Calculated properties

PET-OMat-S+D3(BJ) (machine-learned potential) gives trigonal Ga2AlN3 (No. 156) (+1% biaxial strain in the (0001) plane) an atomic volume of 11 Å³ per atom.
DFT-PBEsol gives Mo2Fe2NiSi4 (P3m1) an atomic volume of 14 Å³ per atom.
DFT (r2SCAN) gives trigonal Al3NPAs (No. 156) (+1% biaxial strain in the (0001) plane) an atomic volume of 18 Å³ per atom.
PET-OMat-S+D3(BJ) (machine-learned potential) gives monoclinic K2MgMnF6 (No. 12) an atomic volume of 14 Å³ per atom.